Calculated properties

1. Sc3FeSi3 in C2/m, Ti substituting for Sc (10-fold site), 1 in 18: HSE06 mean density of states in a window of roughly ±0.4 eV centred on E_F 0.403 states/eV per atom
2. Ni₂B in Fm3̄m, neutral Ni antisite on the B site, 24-atom cell: LDA mean density of states in a window of roughly ±0.4 eV centred on E_F 0.563 states/eV per atom
3. HfRh6Sn in P4/mmm, Pb substituting for Sn, 1 in 4: HSEsol mean density of states in a window of roughly ±0.4 eV centred on E_F 0.481 states/eV per atom
4. Hf₂NiCu₃Ga₂ in P3m1, neutral Ga vacancy (next to 6 Cu), 32-atom cell: rev-vdW-DF2 mean density of states in a window of roughly ±0.4 eV centred on E_F 0.495 states/eV per atom